Computed values

| Compound | Space group | Theory | Remark | Result |
|---|---|---|---|---|
| Mg5Ag4In | P4/mmm | DFT-r2SCAN | - | electrons per atom (filled shells, Ag 4d) 9.9; band centre from the Fermi level (filled shells, Ag 4d) -5.45 eV; electrons per atom (filled shells, In 5s) 1.5; band centre from the Fermi level (filled shells, In 5s) -5.44 eV; electrons per atom (filled shells, In 5p) 2.9; band centre from the Fermi level (filled shells, In 5p) -2.95 eV |
| AgSr$_4$Ba$_2$ | P2/m, monoclinic | DFT-r2SCAN | - | mean Bader charge (Ba) -0.17 e; mean Bader charge (Sr) 0.62 e; mean Bader charge (Ag) -2.15 e |
| GdLaLi$_2$F$_8$ | I$\bar{4}$, tetragonal | DFT-r2SCAN | - | hole mass (in the ab plane) 27 m_e; hole mass (along c) 24 m_e |
| CuAl3As2Se2 | P-4m2 | DFT-r2SCAN | - | electron effective mass 0.44 electron masses |
| Cr2P | P-62m | DFT-r2SCAN | - | bulk modulus 108 GPa |
| SnNi$_{12}$Ti$_3$ | P4/mmm, tetragonal | DFT-r2SCAN | - | nearest neighbours (Ti–Ni) 2.50 Å; nearest neighbours (Ni–Ni) 2.51 Å; nearest neighbours (Ni–Sn) 2.55 Å |
| AlMgPm$_3$S$_7$ | P6$_3$, hexagonal | DFT-HSE06 | 4f levels left out | calculated least direct gap 3.74 eV |
| Ir$_9$RhFe$_2$ | P4/mmm, tetragonal | DFT-r2SCAN | - | largest spin moment within a sphere 3.23 μB |
| RbAgLaCl5 | C2/c | r²SCAN+rVV10 | - | nearest neighbours (Ag–Cl) 2.58 Å; nearest neighbours (La–Cl) 2.76 Å; nearest neighbours (Rb–Cl) 3.20 Å |
| C14H11AgN6O3 | P-1, No. 2 | r²SCAN+rVV10 | - | electrons per atom (filled shells, N 2p) 3.3; band centre from the valence band top (filled shells, N 2p) -5.18 eV; electrons per atom (filled shells, H 1s) 0.6; band centre from the valence band top (filled shells, H 1s) -6.73 eV |
| Mn$_2$Tb$_2$BaO$_7$ | C2/m, monoclinic | r²SCAN+U | 4f levels left out | net moment without 4f moments 8 μB per formula unit; magnetisation without 4f moments 0.61 T; spin polarisation at Fermi level percent without 4f moments 100 |
| CoB | I41/amd | DFT-r2SCAN | - | mean Bader charge (Co) 0.28 e; mean Bader charge (B) -0.28 e |
| InAgPdSr | R3m, rhombohedral | DFT-r2SCAN | - | plasma frequency 5.82 eV; rms Fermi velocity 8.48 ×10⁵ m/s; resistivity times mean free path 13.0 ×10⁻¹⁶ Ω m²; lowest plasma frequency 3.58 eV; highest plasma frequency 6.67 eV; resistivity times mean free path along best axis 10.3 ×10⁻¹⁶ Ω m² |
| Cr$_2$Tl$_3$Cl$_9$ | P6$_3$/mmc, hexagonal | r²SCAN+U+rVV10 | - | electron effective mass 4.50 electron masses |
| AuBiOS | P2$_1$, monoclinic | DFT-r2SCAN | - | hole mass (at 16° from [10−1]) 0.59 m_e; hole mass (along b) 0.82 m_e; hole mass (at 18° from [101]) 2.5 m_e |
| Ca2NbO3N | Cmc21 | DFT-HSE06 | - | calculated least direct gap 4.46 eV; calculated band gap with spin-orbit coupling 4.32 eV |